r²SCAN predicts that Sr3LaSi8 [P-4m2] has an imaginary part of the interband dielectric function at 3 eV of 11 and an imaginary part of the interband dielectric function at 5 eV of 8.2.

r²SCAN gives Ba3RhIn [C2/m] an imaginary part of the interband dielectric function at 0.5 eV of 35, an imaginary part of the interband dielectric function at 0.75 eV of 28, an imaginary part of the interband dielectric function at 1 eV of 24, an imaginary part of the interband dielectric function at 1.25 eV of 18, an imaginary part of the interband dielectric function at 1.5 eV of 18 and an imaginary part of the interband dielectric function at 2 eV of 13.

r²SCAN predicts that Ca2Ni4InSb3 [P-4m2] has an imaginary part of the interband dielectric function at 3 eV of 7.4 and an imaginary part of the interband dielectric function at 5 eV of 6.5.

r²SCAN gives La2Zn4Ge3Si [P-4m2] an imaginary part of the interband dielectric function at 3 eV of 19 and an imaginary part of the interband dielectric function at 5 eV of 6.9.

r²SCAN predicts that NiZn15 [P-6m2] has an imaginary part of the interband dielectric function at 0.5 eV of 94, an imaginary part of the interband dielectric function at 0.75 eV of 27, an imaginary part of the interband dielectric function at 1 eV of 14, an imaginary part of the interband dielectric function at 1.25 eV of 20, an imaginary part of the interband dielectric function at 1.5 eV of 48 and an imaginary part of the interband dielectric function at 2 eV of 43.

r²SCAN gives AgCu2TiS4 [I-42m] an imaginary part of the interband dielectric function at 0.5 eV of 15, an imaginary part of the interband dielectric function at 0.75 eV of 12, an imaginary part of the interband dielectric function at 1 eV of 5.2, an imaginary part of the interband dielectric function at 1.25 eV of 3.1, an imaginary part of the interband dielectric function at 1.5 eV of 2.2 and an imaginary part of the interband dielectric function at 2 eV of 7.4.

r²SCAN gives CaAg2AlS4 [I-42m] an imaginary part of the interband dielectric function at 0.5 eV of 2.8, an imaginary part of the interband dielectric function at 0.75 eV of 6.7, an imaginary part of the interband dielectric function at 1 eV of 3.0, an imaginary part of the interband dielectric function at 1.25 eV of 1.4, an imaginary part of the interband dielectric function at 1.5 eV of 1.8 and an imaginary part of the interband dielectric function at 2 eV of 1.1.

r²SCAN predicts that Nb [Fddd] has an imaginary part of the interband dielectric function at 0.5 eV of 41, an imaginary part of the interband dielectric function at 0.75 eV of 34, an imaginary part of the interband dielectric function at 1 eV of 32, an imaginary part of the interband dielectric function at 1.25 eV of 30, an imaginary part of the interband dielectric function at 1.5 eV of 28 and an imaginary part of the interband dielectric function at 2 eV of 30.